Calculated properties

* SrPbSn₂O₆ (space group Amm2): LAK (remark: doubtful) hole effective mass mh* harmonically averaged over directions 1.450 m0